Relaxed structures from a DFT study of interstitial O near the interface of orthorhombic Hf0.5Zr0.5O2(100) on amorphous SiO2

They can include metastable forms and reference structures, such as a clean host or a free molecule. Learned potentials proposed many of the starting structures, and made any amorphous part.

A periodic cell (Hf25O175Si37Zr25, charge -1, net moment 1 μB), relaxed in r2SCAN:
262
Lattice="11.3069 0 0 0.0483 11.343 0 0 0 25.8547" pbc="T T T"
O 9.677 8.027 0.042
O 11.194 10.295 0.031
O 6.727 1.103 0.126
O 2.866 6.045 0.134
O 9.302 1.901 0.263
O 0.347 6.821 0.315
O 4.936 7.685 0.253
O 7.261 8.87 0.299
O 4.878 4.156 0.388
O 2.445 10.967 0.354
Zr 2.413 1.873 0.948
Zr 9.107 4.15 0.945
Hf 1.093 5.013 0.959
Hf 3.556 9.361 1.097
Zr 11.295 8.64 1.21
Hf 5.905 2.811 1.343
Zr 4.633 5.871 1.302
Zr 6.835 10.745 1.269
Hf 10.459 0.638 1.433
Hf 8.229 7.423 1.434
O 8.795 10.765 1.734
O 4.251 1.62 1.76
O 10.913 3.714 1.815
O 6.586 6.22 1.862
O 1.866 8.473 1.881
O 7.68 3.349 2.414
O 2.019 3.436 2.432
O 5.33 10.107 2.402
O 0.935 1.112 2.451
O 8.891 5.634 2.594
O 9.92 7.95 2.584
O 6.481 1.057 2.722
O 3.182 5.608 2.651
O 4.155 7.943 2.678
O 11.03 10.267 2.69
O 0.69 6.146 2.936
O 5.276 4.056 2.993
O 7.492 8.678 3
O 3.011 10.742 3.004
O 9.78 1.651 3.097
Zr 4.605 0.539 3.626
Zr 0.257 2.878 3.621
Zr 2.421 7.354 3.644
Zr 7.053 5.143 3.663
Zr 9.27 9.716 3.748
Hf 7.943 1.841 4.018
Hf 3.42 4.104 4.025
Hf 10.302 6.323 4.038
Hf 5.65 8.611 3.98
Hf 1.258 10.906 3.986
O 3.475 2.009 4.433
O 10.326 4.257 4.515
O 5.812 6.546 4.473
O 1.238 8.816 4.5
O 8.078 11.127 4.505
O 0.499 1.305 5.025
O 5.054 10.359 5.024
O 7.288 3.579 5.06
O 2.745 5.835 5.13
O 9.566 8.117 5.081
O 1.671 3.579 5.238
O 8.47 5.849 5.237
O 6.163 1.321 5.3
O 3.94 8.098 5.277
O 10.722 10.404 5.277
O 4.673 4.271 5.711
O 0.181 6.54 5.73
O 6.954 8.826 5.687
O 2.47 11.101 5.707
O 9.155 2.031 5.757
Zr 2.293 1.823 6.3
Zr 9.102 4.103 6.321
Zr 4.568 6.361 6.31
Zr 0.062 8.656 6.306
Zr 6.848 10.917 6.298
Hf 10.356 0.65 6.625
Hf 8.119 7.452 6.63
Hf 3.63 9.697 6.631
Hf 5.856 2.896 6.665
Hf 1.353 5.152 6.686
O 6.429 6.242 7.12
O 1.914 8.558 7.138
O 8.691 10.82 7.132
O 4.128 1.754 7.156
O 10.938 3.986 7.177
O 0.818 1.152 7.607
O 5.392 10.243 7.64
O 7.627 3.443 7.733
O 3.135 5.671 7.711
O 9.899 7.967 7.675
O 6.508 1.19 7.922
O 8.776 5.703 7.877
O 4.254 7.986 7.879
O 11.039 10.249 7.854
O 1.978 3.415 7.957
O 7.512 8.56 8.345
O 9.76 1.738 8.432
O 5.239 3.966 8.421
O 0.737 6.271 8.372
O 3.037 10.83 8.377
Zr 6.946 5.216 8.95
Zr 2.485 7.452 8.924
Zr 9.22 9.793 8.937
Zr 4.743 0.658 8.955
Zr 0.179 2.888 8.992
Hf 10.196 6.439 9.232
Hf 1.195 10.867 9.2
Hf 5.693 8.692 9.284
Hf 7.923 1.904 9.357
Hf 3.42 4.066 9.369
O 5.671 6.586 9.688
O 1.189 8.805 9.675
O 8.039 11.218 9.781
O 3.527 2.002 9.928
O 10.303 4.343 9.866
O 0.692 1.268 10.139
O 5.138 10.456 10.219
O 2.72 5.847 10.287
O 9.58 8.19 10.268
O 10.685 10.481 10.437
O 7.31 3.7 10.45
O 8.421 5.974 10.464
O 6.132 1.476 10.601
O 3.871 8.207 10.57
O 1.63 3.586 10.687
O 11.299 6.553 11.048
O 6.891 8.842 10.97
O 9.137 2.131 11.138
O 4.649 4.291 11.07
O 2.315 10.872 11.172
Zr 2.249 1.601 11.544
Zr 4.459 6.411 11.474
Zr 0.093 8.716 11.467
Zr 9.062 4.25 11.559
Zr 6.714 10.919 11.608
Hf 1.231 5.301 11.929
Hf 8.219 7.58 11.889
Hf 10.005 0.472 12.007
Hf 5.922 3.04 12.12
O 6.381 6.347 12.198
O 1.794 8.232 12.31
Hf 3.325 9.489 12.347
O 8.491 10.636 12.292
O 10.902 3.962 12.608
O 0.511 1.525 12.709
O 3.003 5.88 12.875
O 9.911 8.13 12.925
O 3.617 1.16 12.964
O 11.063 10.249 13.027
O 6.213 1.232 13.125
O 8.782 5.793 13.061
O 5.136 10.401 13.08
O 7.478 3.782 13.248
O 4.624 7.749 13.231
O 1.974 3.404 13.395
Si 0.389 2.904 13.555
O 4.659 3.541 13.638
Si 6.101 7.206 13.618
O 7.29 8.249 13.599
Si 4.883 0.53 13.774
O 9.546 1.115 13.829
O 0.824 5.893 13.866
Si 10.338 9.214 14.066
Si 7.804 5.116 14.192
O 2.63 9.924 14.187
Si 3.285 3.634 14.447
Si 2.305 6.217 14.39
O 6.479 5.986 14.662
O 0.264 8.646 14.923
O 11.175 2.676 15.057
O 9.165 9.57 15.129
Si 10.195 1.339 15.247
O 3.019 5.021 15.231
Si 1.816 9.018 15.239
O 2.536 7.549 15.272
O 4.848 0.662 15.404
O 3.071 2.472 15.55
O 8.634 4.884 15.57
O 11.161 0.189 15.862
O 8.961 1.582 16.237
Si 4.284 1.841 16.397
O 9.366 7.303 16.429
O 5.408 3.018 16.619
Si 9.115 8.898 16.615
Si 9.426 5.72 16.732
O 1.649 9.774 16.695
O 10.917 5.093 16.88
Si 0.292 10.577 17.116
O 7.683 9.15 17.384
O 10.331 9.586 17.455
O 1.624 3.419 17.561
Si 8.922 2.053 17.76
O 3.793 1.389 17.885
O 7.73 3.091 17.904
Si 6.2 3.532 17.935
Si 0.107 3.934 17.902
O 10.323 2.764 18.092
O 6.23 5.138 18.204
O 8.823 5.491 18.217
O 0.444 0.172 18.439
O 8.634 0.762 18.666
Si 7.088 8.885 18.888
Si 7.48 5.785 19.055
O 5.569 2.753 19.197
O 5.483 8.962 19.215
O 7.458 7.371 19.267
Si 4.263 1.828 19.387
O 0.382 4.447 19.404
O 1.25 6.927 19.692
O 0.94 9.507 19.845
O 7.771 9.955 19.889
Si 0.345 10.983 19.966
Si 8.645 11.297 20.05
O 4.675 0.479 20.154
O 3.308 2.639 20.44
Si 1.079 5.477 20.395
O 7.52 5.099 20.513
Si 1.602 8.253 20.55
O 10.132 10.896 20.476
O 3.19 8.512 20.554
Si 4.779 8.701 20.67
O 2.55 5.053 20.873
O 1.062 0.526 21.071
O 7.997 0.919 21.182
O 5.049 4.467 21.202
Si 3.554 3.936 21.422
O 5.394 7.397 21.402
Si 4.694 0.106 21.733
Si 6.563 4.622 21.724
O 0.151 5.611 21.713
O 5.103 9.887 21.728
O 0.912 8.091 22.018
O 7.148 3.219 22.233
O 3.277 0.368 22.407
Si 7.247 1.631 22.396
Si 1.709 0.683 22.538
O 5.78 0.98 22.546
Si 0.41 6.761 22.827
O 6.514 5.694 22.945
O 3.379 3.736 23.03
Si 5.54 6.992 22.965
O 1.431 2.168 23.122
O 1.191 10.973 23.649
O 4.114 6.731 23.662
O 10.376 6.866 23.709
O 8.112 1.411 23.755
O 1.625 6.384 23.8
O 6.246 8.193 23.811
Si 2.518 2.897 24.127
Si 2.844 7.021 24.667
O 3.321 1.782 24.957
O 2.687 8.546 25.171
Si 1.132 11.136 25.245
Si 7.931 1.933 25.255
Si 10.185 6.491 25.291
Si 5.891 8.698 25.289
O 1.862 3.627 25.474
O 10.685 4.844 25.519
O 7.446 3.437 25.612
O 5.219 10.133 25.629
O 0.584 1.262 25.77
O 8.637 5.936 25.829

A periodic cell (Hf25O175Si37Zr25, charge -1, net moment 1 μB), relaxed in r2SCAN:
262
Lattice="11.3069 0 0 0.0483 11.343 0 0 0 25.8547" pbc="T T T"
O 9.68 8.013 0.026
O 11.191 10.282 0.034
O 6.735 1.072 0.131
O 2.875 6.022 0.197
O 4.938 7.657 0.242
O 9.309 1.88 0.26
O 0.332 6.793 0.344
O 7.256 8.849 0.258
O 4.888 4.136 0.389
O 2.446 10.937 0.386
Zr 9.107 4.132 0.939
Zr 2.42 1.856 0.965
Hf 1.087 4.981 0.953
Hf 3.556 9.326 1.1
Zr 11.295 8.626 1.207
Hf 5.912 2.788 1.344
Zr 4.649 5.844 1.319
Zr 6.837 10.712 1.273
Hf 10.462 0.624 1.438
Hf 8.23 7.415 1.417
O 8.8 10.745 1.73
O 4.256 1.606 1.77
O 10.911 3.688 1.813
O 6.599 6.21 1.859
O 1.859 8.456 1.893
O 7.688 3.332 2.412
O 2.023 3.43 2.429
O 5.327 10.094 2.41
O 0.94 1.101 2.461
O 8.899 5.621 2.579
O 9.917 7.938 2.575
O 6.488 1.036 2.722
O 3.213 5.599 2.687
O 4.157 7.931 2.674
O 11.035 10.252 2.69
O 0.702 6.121 2.942
O 5.287 4.042 2.987
O 7.487 8.681 2.973
O 3.015 10.728 3.02
O 9.782 1.63 3.099
Zr 4.61 0.524 3.628
Zr 0.259 2.867 3.622
Zr 2.421 7.339 3.643
Zr 7.063 5.13 3.658
Zr 9.273 9.707 3.742
Hf 7.946 1.826 4.017
Hf 3.427 4.09 4.032
Hf 10.306 6.311 4.027
Hf 5.652 8.6 3.978
Hf 1.261 10.893 3.991
O 3.482 1.996 4.437
O 10.321 4.245 4.504
O 5.818 6.537 4.464
O 1.239 8.805 4.502
O 8.08 11.112 4.508
O 0.501 1.296 5.03
O 5.056 10.347 5.033
O 7.289 3.567 5.054
O 2.747 5.826 5.141
O 9.566 8.106 5.071
O 1.671 3.571 5.221
O 8.47 5.84 5.223
O 6.166 1.307 5.301
O 3.943 8.089 5.273
O 10.719 10.393 5.276
O 9.157 2.02 5.748
O 4.68 4.263 5.708
O 0.18 6.532 5.721
O 6.958 8.817 5.677
O 2.469 11.089 5.713
Zr 2.296 1.817 6.295
Zr 9.104 4.093 6.311
Zr 4.57 6.358 6.306
Zr 0.068 8.647 6.299
Zr 6.846 10.904 6.296
Hf 10.359 0.643 6.625
Hf 8.124 7.441 6.617
Hf 3.636 9.688 6.632
Hf 5.856 2.885 6.66
Hf 1.361 5.148 6.672
O 6.43 6.24 7.108
O 1.921 8.551 7.131
O 8.684 10.818 7.143
O 4.132 1.74 7.159
O 10.947 3.979 7.153
O 0.824 1.144 7.61
O 7.624 3.437 7.718
O 3.144 5.666 7.709
O 9.898 7.963 7.663
O 5.398 10.234 7.656
O 6.509 1.169 7.929
O 1.995 3.404 7.915
O 8.78 5.698 7.854
O 4.263 7.985 7.88
O 11.037 10.24 7.851
O 7.511 8.557 8.338
O 9.758 1.74 8.401
O 5.24 3.963 8.405
O 0.746 6.269 8.352
O 3.042 10.824 8.374
Zr 6.94 5.225 8.931
Zr 2.489 7.45 8.919
Zr 9.216 9.772 8.921
Zr 4.738 0.651 8.96
Zr 0.185 2.89 8.961
Hf 10.209 6.439 9.215
Hf 1.204 10.866 9.2
Hf 7.921 1.915 9.334
Hf 3.419 4.073 9.347
Hf 5.698 8.7 9.3
O 5.681 6.605 9.688
O 1.183 8.795 9.661
O 10.299 4.358 9.818
O 3.531 1.996 9.943
O 8.118 11.233 9.856
O 0.652 1.266 10.142
O 5.128 10.462 10.248
O 2.723 5.845 10.27
O 9.593 8.182 10.26
O 7.293 3.707 10.42
O 8.414 5.981 10.421
O 10.68 10.457 10.421
O 6.146 1.477 10.604
O 1.606 3.576 10.576
O 3.882 8.219 10.569
O 9.147 2.163 11.049
O 4.65 4.304 11.045
O 11.314 6.548 11.034
O 6.963 8.902 10.967
O 2.275 10.868 11.127
Zr 2.225 1.634 11.54
Zr 9.048 4.257 11.499
Zr 4.439 6.417 11.478
Zr 0.119 8.702 11.473
Zr 6.717 10.955 11.637
Hf 9.997 0.474 11.862
Hf 1.207 5.225 11.901
Hf 8.234 7.561 11.868
Hf 5.904 3.056 12.118
O 6.383 6.346 12.177
O 1.825 8.281 12.303
Hf 3.344 9.558 12.322
O 10.876 3.934 12.506
O 8.457 10.917 12.502
O 0.497 1.351 12.699
O 2.977 5.83 12.846
O 3.544 0.974 12.945
O 9.904 8.155 12.92
O 8.794 5.789 13
O 11 10.297 13.008
O 6.148 1.258 13.12
O 5.2 10.372 13.109
O 1.893 3.28 13.175
O 4.627 7.724 13.225
O 7.471 3.789 13.252
Si 0.098 2.74 13.494
O 9.927 1.77 13.603
O 4.528 3.417 13.563
Si 6.112 7.203 13.599
O 7.306 8.243 13.575
Si 4.856 0.502 13.784
O 0.768 5.876 13.799
Si 10.349 9.244 14.059
Si 7.843 5.135 14.165
O 2.714 9.866 14.207
Si 3.108 3.486 14.322
Si 2.253 6.113 14.347
O 6.509 5.985 14.645
O 0.313 8.697 14.879
O 0.27 2.902 15.075
O 2.869 4.854 15.159
O 2.54 7.428 15.224
Si 1.89 8.919 15.206
O 9.212 9.583 15.159
O 4.836 0.687 15.41
O 2.905 2.325 15.445
O 8.75 4.987 15.498
O 0.427 0.347 16.046
Si 4.147 1.851 16.344
Si 11.247 1.872 16.264
O 9.643 1.786 16.537
O 5.093 3.175 16.541
O 9.582 7.349 16.495
Si 9.253 8.938 16.656
O 1.809 9.547 16.723
Si 9.455 5.758 16.751
O 10.832 4.981 17.117
Si 0.587 10.511 17.171
O 7.532 3.094 17.324
O 7.821 9.129 17.449
O 10.476 9.713 17.414
O 0.634 2.606 17.536
Si 8.769 2.209 17.82
Si 6.07 3.589 17.759
O 3.707 1.417 17.857
O 8.645 5.586 18.126
Si 11.109 3.809 18.221
O 6.114 5.163 18.182
O 8.188 0.901 18.567
O 0.911 11.297 18.552
O 9.735 3.11 18.775
Si 7.102 8.924 18.914
Si 7.357 5.822 19.029
O 5.601 2.737 19.055
O 5.485 9.068 19.193
Si 4.269 1.861 19.329
O 7.333 7.394 19.343
O 0.654 4.366 19.44
O 1.314 6.934 19.743
Si 8.471 0.101 19.938
O 7.805 9.997 19.904
Si 0.328 10.956 20.014
O 4.697 0.538 20.13
O 10.085 11.278 20.144
O 0.528 9.377 20.161
O 3.319 2.689 20.375
Si 1.184 5.476 20.438
O 3.096 8.796 20.427
O 7.502 5.078 20.451
Si 1.575 8.27 20.625
Si 4.707 8.822 20.618
O 2.653 5.122 20.976
O 1.016 0.461 21.156
O 7.951 0.985 21.167
O 5.105 4.381 21.201
Si 3.596 3.916 21.435
O 5.175 7.46 21.366
Si 4.704 0.183 21.714
Si 6.599 4.644 21.714
O 0.196 5.572 21.718
O 5.108 9.96 21.704
O 1.147 7.965 22.163
O 7.233 3.294 22.308
O 3.285 0.428 22.387
Si 7.252 1.693 22.407
O 5.761 1.088 22.533
Si 1.714 0.671 22.579
O 6.501 5.798 22.849
Si 0.479 6.662 22.884
Si 5.454 7.038 22.91
O 3.419 3.663 23.033
O 1.418 2.154 23.157
O 4.084 6.681 23.674
O 10.415 6.834 23.711
O 1.243 10.938 23.683
O 8.108 1.39 23.755
O 6.156 8.24 23.76
O 1.619 6.207 23.915
Si 2.533 2.864 24.141
Si 2.835 6.96 24.704
O 3.322 1.741 24.974
O 2.659 8.491 25.182
Si 7.934 1.905 25.258
Si 10.189 6.47 25.291
Si 5.868 8.688 25.271
Si 1.144 11.115 25.272
O 1.885 3.603 25.485
O 10.684 4.817 25.515
O 7.447 3.41 25.613
O 5.198 10.116 25.645
O 0.595 1.242 25.785
O 8.639 5.919 25.818

A periodic cell (Hf25O175Si37Zr25, charge -1, net moment 1 μB), relaxed in r2SCAN:
262
Lattice="11.3069 0 0 0.0483 11.343 0 0 0 25.8547" pbc="T T T"
O 9.686 8.012 0.017
O 11.193 10.285 0.037
O 6.738 1.075 0.14
O 2.876 6.019 0.2
O 4.939 7.658 0.239
O 7.26 8.848 0.25
O 9.314 1.885 0.26
O 0.335 6.793 0.338
O 4.893 4.138 0.389
O 2.452 10.935 0.377
Zr 9.111 4.135 0.943
Zr 2.426 1.86 0.958
Hf 1.089 4.981 0.951
Hf 3.561 9.323 1.089
Zr 11.302 8.626 1.204
Hf 5.919 2.793 1.349
Zr 4.655 5.846 1.319
Zr 6.844 10.709 1.272
Hf 10.469 0.63 1.438
Hf 8.236 7.42 1.413
O 8.807 10.752 1.73
O 4.263 1.61 1.764
O 10.915 3.692 1.814
O 6.605 6.219 1.858
O 1.866 8.461 1.89
O 7.695 3.338 2.415
O 2.032 3.439 2.423
O 5.33 10.1 2.402
O 0.949 1.108 2.452
O 8.905 5.629 2.581
O 9.922 7.944 2.572
O 6.494 1.04 2.731
O 3.225 5.609 2.691
O 4.164 7.941 2.672
O 11.043 10.258 2.691
O 0.71 6.131 2.939
O 5.297 4.053 2.987
O 7.494 8.697 2.965
O 3.023 10.738 3.013
O 9.79 1.637 3.099
Zr 4.613 0.529 3.625
Zr 0.27 2.876 3.622
Zr 2.43 7.349 3.643
Zr 7.072 5.141 3.66
Zr 9.283 9.715 3.741
Hf 7.956 1.836 4.022
Hf 3.439 4.103 4.035
Hf 10.317 6.32 4.028
Hf 5.662 8.61 3.974
Hf 1.271 10.903 3.987
O 3.502 2.011 4.434
O 10.334 4.259 4.503
O 5.831 6.551 4.464
O 1.25 8.817 4.502
O 8.102 11.124 4.517
O 0.515 1.305 5.013
O 5.074 10.359 5.028
O 7.302 3.581 5.054
O 2.76 5.84 5.144
O 9.579 8.117 5.072
O 1.684 3.583 5.22
O 8.482 5.854 5.228
O 6.189 1.318 5.318
O 3.954 8.105 5.272
O 10.731 10.404 5.282
O 4.696 4.279 5.709
O 0.196 6.548 5.718
O 6.974 8.83 5.674
O 2.493 11.106 5.702
O 9.174 2.04 5.75
Zr 2.312 1.83 6.292
Zr 9.116 4.111 6.316
Zr 4.585 6.375 6.308
Zr 0.08 8.659 6.302
Zr 6.864 10.913 6.3
Hf 10.369 0.657 6.621
Hf 8.139 7.457 6.624
Hf 3.658 9.708 6.628
Hf 5.871 2.904 6.664
Hf 1.378 5.163 6.675
O 6.444 6.26 7.112
O 1.934 8.587 7.136
O 4.152 1.759 7.165
O 10.962 4.001 7.15
O 8.692 10.848 7.167
O 0.831 1.159 7.57
O 7.64 3.455 7.716
O 3.16 5.689 7.713
O 9.912 7.979 7.668
O 5.415 10.257 7.657
O 2.017 3.42 7.915
O 8.788 5.721 7.866
O 4.281 8.008 7.874
O 11.041 10.255 7.858
O 6.537 1.186 7.954
O 7.528 8.592 8.337
O 9.778 1.765 8.415
O 5.258 3.985 8.407
O 0.76 6.284 8.351
O 3.068 10.854 8.367
Zr 6.949 5.245 8.941
Zr 2.508 7.474 8.918
Zr 9.238 9.788 8.933
Zr 4.756 0.682 8.968
Zr 0.199 2.922 8.958
Hf 10.227 6.456 9.226
Hf 1.233 10.867 9.184
Hf 7.941 1.936 9.342
Hf 5.708 8.729 9.302
Hf 3.434 4.097 9.356
O 5.7 6.639 9.688
O 1.184 8.796 9.659
O 10.297 4.385 9.818
O 8.203 11.272 9.934
O 3.594 2.036 9.984
O 0.759 1.295 10.056
O 2.74 5.879 10.275
O 9.61 8.206 10.271
O 5.149 10.494 10.254
O 7.325 3.711 10.408
O 8.424 6.006 10.443
O 10.714 10.485 10.443
O 6.188 1.488 10.611
O 1.636 3.605 10.574
O 3.893 8.261 10.558
O 4.684 4.367 11.039
O 0.037 6.581 11.034
O 6.988 8.934 10.962
O 9.213 2.193 11.079
O 2.256 10.859 11.111
Zr 2.219 1.628 11.541
Zr 9.044 4.292 11.527
Zr 4.446 6.474 11.479
Zr 0.154 8.721 11.484
Zr 6.724 10.967 11.662
Hf 9.956 0.434 11.881
Hf 1.238 5.251 11.892
Hf 8.244 7.592 11.88
Hf 5.87 3.064 12.095
O 6.388 6.426 12.179
O 1.852 8.309 12.321
O 10.911 4.008 12.441
Hf 3.348 9.626 12.378
O 0.44 1.372 12.556
O 8.431 10.914 12.594
O 3.017 5.823 12.861
O 9.929 8.168 12.926
O 3.491 0.809 12.956
O 8.779 5.808 13.033
O 6.107 1.27 13.113
O 10.995 10.329 13.062
O 5.248 10.352 13.147
O 1.837 3.245 13.181
O 7.347 3.872 13.228
O 4.616 7.783 13.223
O 9.627 2.129 13.388
Si 11.293 2.713 13.369
O 4.435 3.315 13.51
Si 6.105 7.277 13.601
O 7.319 8.292 13.585
Si 4.85 0.484 13.797
O 0.792 5.886 13.794
Si 10.365 9.236 14.087
Si 7.775 5.171 14.166
Si 3.045 3.434 14.316
O 2.724 9.847 14.271
Si 2.275 6.091 14.353
O 6.465 6.054 14.651
O 0.329 8.669 14.896
O 0.088 2.688 14.964
O 2.85 4.806 15.158
Si 1.903 8.876 15.246
O 9.229 9.566 15.192
O 2.565 7.39 15.251
O 4.821 0.683 15.419
O 2.849 2.284 15.454
O 8.655 4.967 15.511
O 0.402 0.236 16.052
Si 11.181 1.747 16.241
Si 4.108 1.835 16.347
O 9.586 1.629 16.543
O 5.047 3.167 16.536
O 9.548 7.307 16.489
Si 9.412 5.718 16.741
Si 9.242 8.896 16.676
O 1.81 9.471 16.776
O 10.793 4.921 17.051
Si 0.58 10.431 17.206
O 7.501 3.036 17.289
O 0.591 2.562 17.448
O 7.81 9.101 17.463
O 10.473 9.632 17.46
Si 6.051 3.561 17.739
Si 8.719 2.134 17.804
O 3.687 1.393 17.863
O 8.657 5.545 18.15
Si 11.073 3.758 18.162
O 6.121 5.133 18.161
O 8.111 0.864 18.592
O 0.899 11.26 18.563
O 9.71 3.043 18.723
Si 7.086 8.887 18.923
O 5.585 2.723 19.044
Si 7.353 5.783 19.032
O 5.467 9.032 19.191
Si 4.263 1.838 19.328
O 7.318 7.354 19.343
O 0.605 4.329 19.389
O 1.242 6.9 19.718
O 7.781 9.951 19.928
Si 8.435 0.062 19.952
Si 0.301 10.934 20.024
O 4.711 0.523 20.133
O 10.055 11.252 20.117
O 0.507 9.357 20.188
O 3.305 2.66 20.37
Si 1.136 5.433 20.401
O 3.071 8.726 20.387
O 7.484 5.037 20.453
Si 1.545 8.225 20.607
Si 4.676 8.78 20.607
O 2.616 5.091 20.917
O 0.967 0.459 21.163
O 7.939 0.943 21.192
O 5.073 4.383 21.182
Si 3.568 3.905 21.412
O 5.164 7.431 21.363
Si 4.681 0.153 21.713
Si 6.567 4.615 21.71
O 0.182 5.516 21.71
O 5.044 9.923 21.699
O 1.147 7.908 22.148
O 7.173 3.253 22.304
O 3.257 0.431 22.36
Si 7.226 1.655 22.421
Si 1.689 0.669 22.575
O 5.749 1.021 22.558
O 6.484 5.769 22.847
Si 0.475 6.611 22.874
Si 5.447 7.017 22.909
O 3.388 3.666 23.012
O 1.396 2.151 23.155
O 4.076 6.669 23.674
O 10.414 6.808 23.701
O 1.236 10.931 23.682
O 8.101 1.385 23.763
O 6.156 8.22 23.754
O 1.615 6.175 23.915
Si 2.518 2.864 24.131
Si 2.825 6.946 24.701
O 3.316 1.743 24.958
O 2.652 8.48 25.174
Si 7.937 1.907 25.265
Si 10.191 6.466 25.287
Si 5.872 8.684 25.262
Si 1.146 11.115 25.271
O 1.882 3.603 25.48
O 10.685 4.814 25.516
O 7.449 3.413 25.617
O 5.203 10.113 25.633
O 0.599 1.243 25.781
O 8.642 5.92 25.819
